Simulation summary

scalar-relativistic LDA run on scandium–mercury neutral-atom pair in isolation, lowest electronic state found, unrestricted calculation (remark: unlike r2SCAN's) finished: Nα − Nβ at R = 0.5 Å = 1, Nα − Nβ at R = 2.6 Å = 1
r²SCAN with HSE06 band edges run on zinc-blende silicon carbide, Sb-for-C substitution (remark: a further charge may be stable; this method missed its lab check) finished: highest stable defect charge state = 1 e, lower limit of the stable charge states = 0.00 e
r2SCAN run on iridium (Ir) [Fm3̄m, cubic], freestanding (110) thin film (t = 0.27 nm), number of atomic layers N = 2 finished: g(EF), electronic density of states per atom at the Fermi level = 0.930 states/(eV atom)
PBE0-D3(BJ)/SMD//B3LYP-D4 run on Si–N bond cleavage by F⁻ in the silicon nitride cluster model Si(NHSiH₃)₂(NH₂)-NH₂ in aqueous solution, plus 3 explicit H2O, etchant conc. 1 M, proceeding associatively (remark: this method missed its lab check; in ωB97M-V/SMD it lies below a neighboring minimum, so is no barrier from that side) finished: ΔG of TS2 vs. separated reactants (H transfer, 25 °C) = 40.1 kJ/mol
HSE06 on r²SCAN geometries run on amorphous In-Ga-Zn oxide (In:Ga:Zn = 5:1:6), O atom (neighbours Zn at 1.98 Å (which has 4 O), Zn at 2.00 Å (4 O), In at 2.14 Å (4 O), In at 2.23 Å (6 O); 3.18 Å from the defect) at an O vacancy (charge +1; the missing O was bonded to 2 In and 2 Zn; nearest metals In at 1.7 Å, In at 2.1 Å, Zn at 2.4 Å, Zn at 2.7 Å and Zn at 2.9 Å) (remark: not checked against measurements; a learned potential made the glass; it may ionize in a larger cell; this form is never the stable one in HSE06) finished: Fermi contact coupling A_iso of ¹⁷O = -49.9 MHz, smallest-magnitude principal value of the ¹⁷O hyperfine tensor = -37.6 MHz, intermediate-magnitude principal value of the ¹⁷O hyperfine tensor = -37.8 MHz, principal ¹⁷O HFCC (largest in magnitude) = -74.5 MHz
B2GP-PLYP-D3(BJ)//ωB97X-D3(BJ) run on the gas-phase dissociative electron attachment e⁻ + GeMe3I → GeMe2I⁻ + CH3 (remark: not checked against measurements) finished: thermochemical threshold at 0 K = 1.12 eV
LAK on r²SCAN geometries run on amorphous indium zinc oxide with an atomic In:Zn ratio of 1:3, Zn atom (bonded to 5 O; to 4 O without the defect; 2.72 Å from the defect) at interstitial H (charge -1; as a hydroxyl; nearest metals Zn at 2.3 Å, Zn at 2.4 Å, Zn at 2.5 Å, Zn at 2.7 Å and Zn at 2.9 Å) (remark: such values missed their lab check; a learned potential made the glass; it may ionize in a larger cell; metals trap two of the electrons, and in HSE06 such forms are almost never as stable as charge +1; includes a lasting rearrangement of the glass; the sign means little, as η is near 1) finished: ⁶⁷Zn quadrupole coupling constant (C_Q) = 14.5 MHz
r²SCAN+rVV10 run on bcc W(110) / one sheet of 2H-TaS2 / bcc W(110) junction, bottom to top, 11:8:11 surface-cell match, max strain 2%, close-packed rows of each layer rotated 11° then 11° from the layer below, zigzag rows for the sheet (remark: an idealized interface) finished: interlayer spacing (between the 2H-TaS2 and the upper W) = 2.29 Å, shortest S-W distance (between the 2H-TaS2 and the upper W) = 2.42 Å, shortest Ta-W distance (between the 2H-TaS2 and the upper W) = 3.72 Å
PBE0-D3(BJ) run on gas-phase reaction MoEt6 + NH3 → MoEt5(NH2) + C2H6 (remark: not checked against measurements) finished: enthalpy of reaction at 298 K = -93.1 kJ/mol, reaction entropy at a temperature of 298 K and a pressure of 1 bar = -17 J/(mol K)
r²SCAN+rVV10 run on tetragonal (P42/nmc) Hf0.5Zr0.5O2 with Mg on 6.25% of the cation sites and compensating vacancies on 3.12% of the O sites, clamped to the polar phase's (111) plane at 0% biaxial strain, in its own lowest orientation, one quasi-random Hf15Zr15Mg2O62 cell (remark: the tetragonal cell is distorted, and is tetragonal only on average) finished: Born effective charge Z* of Mg (average) = 2.23 e, Born effective charge Z* of Hf (average) = 5.19 e, Born effective charge Z* of Zr (average) = 5.32 e, Born effective charge Z* of O (average) = -2.61 e
transition-state theory on rev-vdW-DF2//r²SCAN+rVV10 run on Ru(0001) (clean surface), reaction BuCHCH2 → C6H11* + H* (by C-H scission; BuCHCH2 = 1-hexene), surface cell area 1.01 nm², p = 10 Pa (remark: this method missed its lab check on sticking probabilities; assumes that the H is carried off) finished: lg(r_net / s⁻¹) per site, competing pathways excluded, T = 150 °C = 4.4, lg(r_net / s⁻¹) per site, competing pathways excluded, T = 250 °C = 4.4, lg(r_net / s⁻¹) per site, competing pathways excluded, T = 350 °C = 4.4, lg(r_net / s⁻¹) per site, competing pathways excluded, T = 450 °C = 4.3
HSE06 run on Sn on Mo's site in free-standing monolayer 2H-MoSe2 (remark: a lower bound, as the guest's own compounds aren't counted; not checked against measurements) finished: Mo-rich formation energy for charge state q = 0, with tin supplied from α-Sn = 4.67 eV, Se-rich formation energy for charge state q = 0, with tin supplied from α-Sn = 2.36 eV